{"formula": "Cs2K3NaH4Br2", "sg": "Amm2", "xc": "r2SCAN", "effective mass of electrons [m₀]": 0.56}
{"formula": "In₂Ga₂AlSb₅", "sg": "Imm2", "xc": "r2SCAN", "effective mass of electrons [m₀]": 0.03}
{"formula": "RbAgGaF₅", "sg": "Pmmm", "xc": "PBEsol", "effective mass of electrons [m₀]": 0.59}
{"formula": "Al4N3P", "sg": "I-42m", "xc": "r2SCAN", "effective mass of electrons [m₀]": 0.28}
{"formula": "InPOTeSe2", "sg": "P1", "xc": "r2SCAN+D3(BJ)-ATM", "effective mass of electrons [m₀]": 0.83}
{"formula": "MgCu₂SiTe₃Se", "sg": "Cm", "xc": "HISS+SOC", "effective mass of electrons [m₀]": 0.34}
{"formula": "CdHgZn6S8", "sg": "P3m1", "xc": "AK13", "effective mass of electrons [m₀]": 0.51}
{"formula": "SrMg2Zr3N6", "sg": "C2/m", "xc": "PBEsol", "remark": "doubtful", "effective mass of electrons [m₀]": 0.32}
{"formula": "NaGeSb", "sg": "P63mc", "xc": "HSE06", "effective mass of electrons [m₀]": 0.23}
{"formula": "BaGa₂S₂Se₂", "sg": "Cccm", "xc": "AK13", "effective mass of electrons [m₀]": 0.58}
{"formula": "Sc2InAlN4", "sg": "Pm", "xc": "mBJ", "effective mass of electrons [m₀]": 0.33}
{"formula": "AgZn₂AlSe₄", "sg": "I4̄2m", "xc": "r2SCAN+D3(BJ)", "effective mass of electrons [m₀]": 0.14}
{"formula": "BaSrHf₃S₈", "sg": "Cm", "xc": "PBEsol", "remark": "doubtful", "effective mass of electrons [m₀]": 0.66}
{"formula": "Ge₂MgS₂Te", "sg": "P3m1", "xc": "PBEsol", "effective mass of electrons [m₀]": 0.15}
{"formula": "CsKCd₂OSe₂", "sg": "Cm", "xc": "LDA", "effective mass of electrons [m₀]": 0.19}
{"formula": "GeHfO4", "sg": "P21/c", "xc": "WC", "effective mass of electrons [m₀]": 0.41}
{"formula": "MgB₂GeN₄", "sg": "I4̄2m", "xc": "M11-L", "effective mass of electrons [m₀]": 0.65}
{"formula": "Cs5H4F", "sg": "C2/m", "xc": "r2SCAN", "remark": "doubtful", "effective mass of electrons [m₀]": 0.60}
{"formula": "Na₂SnGeCl₆", "sg": "R3", "xc": "PBEsol", "remark": "doubtful", "effective mass of electrons [m₀]": 0.83}
{"formula": "Zr₃PtS₄Se₂Te₂", "sg": "P1", "xc": "r2SCAN+D3(BJ)", "effective mass of electrons [m₀]": 0.53}
{"formula": "Sc₂AlN₃", "sg": "C2/m", "xc": "WC", "remark": "doubtful: the gap is so narrow that the bands may be inverted", "effective mass of electrons [m₀]": 0.29}
{"formula": "CaAgSeI", "sg": "R3̄m", "xc": "SCAN", "effective mass of electrons [m₀]": 0.35}
{"formula": "Fr₂KH₃", "sg": "I4/mmm", "xc": "r2SCAN", "effective mass of electrons [m₀]": 0.50}
{"formula": "ordered Cs₀.₅Rb₁.₅S", "sg": "P4̄m2", "xc": "LDA", "effective mass of electrons [m₀]": 0.32}
{"formula": "BaSrB₂O₅", "sg": "P1", "xc": "r2SCAN", "effective mass of electrons [m₀]": 0.53}
{"formula": "Y₅InN₆", "sg": "P2/m", "xc": "PBEsol", "effective mass of electrons [m₀]": 0.22}
{"formula": "NaLaScNbO₆", "sg": "R3", "xc": "HSE06", "effective mass of electrons [m₀]": 1.94}
{"formula": "PbCaF4", "sg": "P4/mmm", "xc": "LDA", "effective mass of electrons [m₀]": 0.82}
{"formula": "Rb₂PdF₃Cl", "sg": "Amm2", "xc": "PBEsol", "remark": "doubtful", "effective mass of electrons [m₀]": 2.03}
{"formula": "CsKPbF₆", "sg": "P3m1", "xc": "vdW-DF3-opt2", "effective mass of electrons [m₀]": 0.92}
{"formula": "KGaGeSeS3", "sg": "P1", "xc": "PBEsol", "effective mass of electrons [m₀]": 0.51}
{"formula": "HgZnSeTe", "sg": "Cc", "xc": "r2SCAN", "effective mass of electrons [m₀]": 0.04}